1. InSnBi in F-43m, Hg substituting for In, 1 in 8: r²SCAN energy of substitution 0.0 eV
2. HfTi5Nb2N8 in I4/mmm, no. 139, Mo replacing Ti (site 1 of 2), 1 in 10: r2SCAN-L (remark: doubtful: it includes the strain energy of another functional's geometry) energy of substitution 3.0 eV
3. LaLuCu2O2Se2 in P4mm, no. 99, P replacing O, 1 in 8: r2SCAN+D3(BJ)-ATM energy of substitution 8.0 eV
4. MnFeSn4 in I422, Re substituting for Mn, 1 in 4: r2SCAN+rVV10 energy of substitution 0.4 eV
5. chalcopyrite CdGeP2, Sc replacing Cd, 1 in 8: r²SCAN energy of substitution -0.8 eV
6. SrHfB2C2 in P-3m1, no. 164, O replacing C, 1 in 8: r²SCAN energy of substitution -0.7 eV
7. Pd2In3 in P-3m1, no. 164, Hf replacing Pd, 1 in 12: PET-OMAD-S (machine-learned potential) energy of substitution 2.2 eV
8. Mo3Ir in Pm-3n, no. 223, In replacing Ir, 1 in 8: MACE-MPA-0 (machine-learned potential) energy of substitution 1.4 eV
9. CuGaSn2O6 in R3, no. 146, Hg replacing Ga, 1 in 4: GGA-PBEsol energy of substitution 3.5 eV
10. beta-Al2TiO5, Ir replacing Al, 1 in 12: r²SCAN energy of substitution 7.8 eV
11. stannite Cu2ZnGeS4 in I-42m, Si substituting for Cu, 1 in 10: PET-OMat-S (machine-learned potential) energy of substitution 2.3 eV
12. RhPdAgIn in F-43m, no. 216, Li replacing Pd, 1 in 8: r²SCAN energy of substitution 0.0 eV
13. BaTiO3 in C222_1, no. 20, Br replacing O (site 5 of 5), 1 in 18: HSE (remark: doubtful: it includes the strain energy of another functional's geometry) energy of substitution 4.7 eV
14. RbTe in Pbam, no. 55, Ba replacing Rb, 1 in 16: DFT-LDA (remark: doubtful: it includes the strain energy of another functional's geometry) energy of substitution -0.8 eV
15. Ge in P43212, Cr substituting for Ge (site 1 of 2), 1 in 48: r²SCAN energy of substitution 1.8 eV
16. half-Heusler MgNiSb in F-43m, no. 216, In replacing Mg, 1 in 8: HSE energy of substitution 0.5 eV
17. CuAlSTe in I2_12_12_1, no. 24, Si replacing Al, 1 in 8: DFT-LDA (remark: doubtful: it includes the strain energy of another functional's geometry) energy of substitution 2.3 eV
18. TlSe-type InGaTe2 in I4/mcm, no. 140, Si replacing Ga, 1 in 8: r²SCAN energy of substitution 1.3 eV
19. LuPdAs in P31m, no. 157, Ni replacing Pd, 1 in 9: GGA-PBEsol energy of substitution 0.6 eV
20. Y3RuO7 in C222_1, no. 20, Lu replacing Y (6-fold site), 1 in 12: BEEF-vdW (remark: not the ground state; doubtful: it includes the strain energy of another functional's geometry) energy of substitution 0.4 eV
21. Ru2Al3 in I4/mmm, no. 139, Li replacing Ru, 1 in 18: optB88-vdW (remark: doubtful: it includes the strain energy of another functional's geometry) energy of substitution 1.1 eV
22. Mg2YPd5 in I4/mmm, no. 139, Cd replacing Mg, 1 in 8: r²SCAN energy of substitution 0.6 eV
23. L12 NbRu3, Ir replacing Nb, 1 in 8: GGA-PBEsol (remark: doubtful) energy of substitution 0.8 eV
24. CuInTe2 in I-42d, no. 122, Pb replacing Cu, 1 in 8: GGA-PBEsol (remark: doubtful) energy of substitution 0.9 eV